r²SCAN ΔSCF on r²SCAN+rVV10 geometries gives a Br atom (bonded to 3 Mo of the surface; one of 3 alike) of reacted SiBr4 (split into BrSi (on Mo) and 3 × Br (on Mo)) on pristine Mo(110) (0.89 nm⁻² coverage) (remark: its lab check passed, but had no case like this; other products may be lower) a core-level Br 3d5/2 binding energy (from the Fermi level, calibrated to one measured line) of 69.65 eV. r²SCAN ΔSCF on r²SCAN+rVV10 geometries predicts that a Br atom (bonded to 3 Y of the surface) of reacted HBr (split into Br (on Y) and H (on O)) on bare bixbyite Y2O3(111) (coverage 0.52 per nm²) (remark: its lab check passed, but had no case like this; other products may be lower) has a core-level Br 3d5/2 binding energy (from the vacuum level of the adsorbate-free surface, calibrated to one measured line) of 73.74 eV. r²SCAN ΔSCF on r²SCAN+rVV10 geometries predicts that a Br atom (in Br3Ti; bonded to Ti, and to Si of the surface; one of 2 alike) of reacted TiBr4 (split into Br3Ti (on Co and Si) and Br (on Co and Si)) on clean Si-Co-Si trilayer-terminated CoSi2(111) (0.91 nm⁻² coverage) (remark: its lab check passed, but had no case like this; other products may be lower) has a core-level Br 3d5/2 binding energy (from the Fermi level, calibrated to one measured line) of 68.80 eV. PBEsol ΔSCF on r²SCAN+rVV10 geometries gives a Br atom (bonded to Si, and to Hf of the surface; one of 2 alike) of intact adsorbed SiBr4 on (-111)-oriented monoclinic HfO2 after surface hydroxylation (2.3 × 10¹⁴ terminal and 2.3 × 10¹⁴ bridging OH groups/cm²) (0.76 nm⁻² coverage) (remark: its lab check passed, but had no case like this; partly dissociated, with a bond stretched by over 18%; at best metastable, as a reacted form is lower) a core-level Br 3d5/2 binding energy (from the vacuum level of the adsorbate-free surface, calibrated to one measured line) of 74.12 eV. r²SCAN ΔSCF on r²SCAN+rVV10 geometries gives a Br atom (in Br3Si; bonded to Si; one of 2 alike) of reacted SiBr4 (split into Br3Si (on O and Zr) and Br (on Zr)) on bare m-ZrO2(-111) surface (0.75 nm⁻² coverage) (remark: its lab check passed, but had no case like this; other products may be lower) a core-level Br 3d5/2 binding energy (from the vacuum level of the adsorbate-free surface, calibrated to one measured line) of 75.75 eV. HSE06 ΔSCF on r²SCAN+rVV10 geometries gives a Br atom (bonded to 2 Ga of the surface) of reacted HBr (split into Br (on Ga) and H (on O)) on clean (010) surface of β-Ga2O3 (0.73 nm⁻² coverage) (remark: its lab check passed, but had no case like this; the surface is metastable, as it has a lower form; other products may be lower) a core-level Br 3d5/2 binding energy (from the vacuum level of the adsorbate-free surface, calibrated to one measured line) of 75.77 eV.